DFT results

- Mg$_2$SSe in P3m1, at 4 GPa: PET-OMAD-S (machine-learned potential) volume 22.7 Å³ per atom
- BiGe$_2$SbS$_5$, two-dimensional crystal, +0.75% biaxial strain in its plane: HSEsol (remark: doubtful) ionization potential 6.00 eV
- BiSbSe$_2$Te, two-dimensional crystal, +1% biaxial strain in its plane: PET-OMat-S (machine-learned potential) strain energy per atom 1.363 meV per atom, mean in-plane 2D stress (positive = tensile) 0.694 N/m
- Li2Au in I4/mcm: SCAN density of electronic states g(E) within roughly 0.2 eV on either side of the Fermi level 0.282 states/eV per atom
- IrSi in F-43m, at 12 GPa: GGA-PBE (remark: without LO-TO splitting) ω$_{max}$(Γ) 451 cm⁻¹
- Si$_2$P$_2$O in I4/mmm: MACE-MPA-0 (machine-learned potential) volume 18.9 Å³ per atom
- Pt$_4$AgCuIn$_2$ in P4/mmm, -1.5% uniaxial strain along [110]: MACE-MPA-0 (machine-learned potential) volume 16.4 Å³ per atom
- murashkoite (FeP): LDA (VWN) magnetic moment per atom 0.00 μB per atom
- In$_6$Ga$_2$Te$_7$S in Amm2, at 1 GPa: r²SCAN volume 30.1 Å³ per atom
- AlTaO4 in P-4m2: GGA-PBEsol lowest Γ-point phonon frequency excluding acoustic modes (imaginary reported as negative) -59.77 cm⁻¹
- In$_5$AlN$_2$Sb$_4$ in P3m1: GGA-PBE volume 28.0 Å³ per atom
- InGa6AlN8 in Pm, -1% biaxial strain in the (010) plane: HSE06@PBE calculated band-gap energy 2.88 eV
- Zn$_3$GeO$_4$ in R3m, +0.5% biaxial strain in the (0001) plane: r2SCAN+rVV10 cell length a 3.307 Å, length of lattice vector c 30.75 Å, mass density 5.692 g/cm³, average nearest-neighbor distance 1.968 Å, minimum first-shell coordination distance d$_{min}$ of Ge 1.939 Å, d$_{max}$ from Ge to its first coordination shell 1.997 Å
- LiIn$_2$Ge$_2$ in I4$_1$/amd: PET-OMAD-S (machine-learned potential) formation enthalpy 0.04 eV/atom
- In$_3$Al$_2$BN$_6$ in P31m: GGA-PBEsol electron effective mass 0.15 m_e
- Hf$_2$CN in R-3m, +0.5% biaxial strain in the (0001) plane: GGA-PBEsol density of electronic states g(E) within roughly 0.2 eV on either side of the Fermi level 0.230 states/eV per atom, strain energy per atom 0.995 meV per atom, average in-plane normal stress (+ tensile, − compressive) 2.772 GPa
- TaNbS$_8$ in P422: GGA-PBE volume 19.0 Å³ per atom
- SrTi2HfO6 in R32: GGA-PBE calculated band-gap energy 0.00 eV
- GeSiS$_4$ in I-4, +1.5% uniaxial strain along [001]: PET-OMat-S (machine-learned potential) (remark: without LO-TO splitting) ω$_{max}$(Γ) 506 cm⁻¹
- Nb$_3$TiO$_8$ in Cmmm: GGA-PBE volume 11.7 Å³ per atom
- Cu2SSe in P3m1, -1% biaxial strain in the (0001) plane: GGA-PBE density of electronic states g(E) within roughly 0.4 eV on either side of the Fermi level 0.317 states/eV per atom
- MnFeCo$_6$ in P4/mmm: PET-OMat-S (machine-learned potential) G$_{VRH}$ 76.73 GPa, E$_{VRH}$ 182.8 GPa, C11 232.2 GPa, C12 -7.16 GPa, C13 72.55 GPa, C33 146.2 GPa
- BaAl$_2$HfO$_6$ in P4/mmm: LDA (VWN) hole conductivity effective mass (directional harmonic mean) 1.959 m_e
- CSi$_7$ in Amm2, -1% uniaxial strain along [010]: GFN1-xTB (tight binding) volume 19.0 Å³ per atom
- Cd$_3$Zn in Pm-3m: LAK (remark: doubtful) average Fermi velocity 15.04 10⁵ m/s
- LuNbO$_4$ in P-4m2: LAK formation enthalpy -3.22 eV/atom
- BiInN$_2$ in P4/mmm: PET-MAD-S 1.6 (machine-learned potential) compression modulus 151 GPa
- TaWSi$_4$ in Cmmm, -1.5% uniaxial strain along [001]: GGA-PBEsol volume 13.7 Å³ per atom
- Eu2NdNi13B2 in P6/mmm, #191: PBE+U (remark: 4f levels left out) calculated band gap on the k-point mesh, which may exceed the true gap (0 if below 0.1 eV) 0.00 eV
- ScGa$_2$Al$_3$N$_6$ in C2/m: GGA-PBEsol lowest Γ-point phonon frequency excluding acoustic modes (imaginary reported as negative) 161.6 cm⁻¹
- SnZn4S5 in R3m: r²SCAN hole conductivity effective mass (directional harmonic mean) 0.925 m_e
- KAgO in P6$_3$/mmc: SevenNet-0 (machine-learned potential) formation enthalpy -0.53 eV/atom